DFT results

| formula | symmetry | system | theory | result |
|---|---|---|---|---|
| ScCoRhSi2 | I-4m2 | - | SevenNet-l3i5 (machine-learned potential) | minimum optical phonon frequency ω_min at the Γ point (imaginary modes negative) 136.9 cm^-1 |
| BaCdPt2In | F222, No. 22 | - | HSEsol | minimum optical phonon frequency ω_min at the Γ point (imaginary modes negative) 74.30 cm^-1 |
| RbMgAuS2 | Cmme, No. 67 | - | DFT (PBEsol) | minimum optical phonon frequency ω_min at the Γ point (imaginary modes negative) 16.55 cm^-1; direction-averaged optical dielectric constant 4.917; orientationally averaged refractive index in the long-wavelength limit 2.217 |
| MgIrPtZn | F-43m, No. 216 | - | DFT (PBEsol) | minimum optical phonon frequency ω_min at the Γ point (imaginary modes negative) 133.3 cm^-1; electron-phonon coupling strength λ 0.123; electron mean free path λ (300 K) 32.53 nm |
| BN | F-43m | +2.25% shear strain between [110] and [001] | AM05 | minimum optical phonon frequency ω_min at the Γ point (imaginary modes negative) 1023 cm^-1 |
| YCu4Ag | F-43m, No. 216 | - | PET-OMat-S (machine-learned potential) | minimum optical phonon frequency ω_min at the Γ point (imaginary modes negative) 104.3 cm^-1 |
| LaYO3 | P21/m | - | r2SCAN+D3(BJ) | minimum optical phonon frequency ω_min at the Γ point (imaginary modes negative) 92.63 cm^-1; direction-averaged optical dielectric constant 3.546; orientationally averaged refractive index in the long-wavelength limit 1.883 |
| ScTiP2 | R-3m, No. 166 | - | hybrid DFT (HSE06) | minimum optical phonon frequency ω_min at the Γ point (imaginary modes negative) 202.9 cm^-1 |
| La2YO3 | P-3m1, No. 164 | -1.2% biaxial strain in the (0001) plane | DFT (r2SCAN) | minimum optical phonon frequency ω_min at the Γ point (imaginary modes negative) 100.9 cm^-1 |
| Ga3Al3P2Sb4 | P3m1, No. 156 | +0.75% uniaxial strain along [11-20] | PET-OMat-S (machine-learned potential) | minimum optical phonon frequency ω_min at the Γ point (imaginary modes negative) 29.98 cm^-1 |
| In2GaAlO6 | P-6m2 | +0.8% biaxial strain in the (0001) plane | DFT (r2SCAN) | minimum optical phonon frequency ω_min at the Γ point (imaginary modes negative) 91.82 cm^-1; lattice thermal conductivity at 300 K, averaged over x, y and z 20.75 W/m·K; lattice thermal conductivity perpendicular to the c axis at 300 K 21.79 W/m·K; κph ∥ c at 300 K 18.69 W/m·K; κl,avg (300 K, no isotope scattering) 20.82 W/m·K |
| CaMg3Ge8 | R-3m, No. 166 | - | MACE-MPA-0 (machine-learned potential) | minimum optical phonon frequency ω_min at the Γ point (imaginary modes negative) 66.83 cm^-1 |
| HfAl5 | Cmmm, No. 65 | +2% uniaxial strain along [001], other dimensions held | DFT (PBEsol) | minimum optical phonon frequency ω_min at the Γ point (imaginary modes negative) 149.9 cm^-1 |
| LiAgSc2Te4 | I-4, No. 82 | - | PET-OMAD-S (machine-learned potential) | minimum optical phonon frequency ω_min at the Γ point (imaginary modes negative) 34.52 cm^-1 |
| aluminium antimonide | P63/mmc, No. 194 | - | DFT-LDA | minimum optical phonon frequency ω_min at the Γ point (imaginary modes negative) 104.3 cm^-1 |
| stannite CZGeSe | - | -3.6% uniaxial strain along [100] | DFT (r2SCAN) | minimum optical phonon frequency ω_min at the Γ point (imaginary modes negative) 61.80 cm^-1 |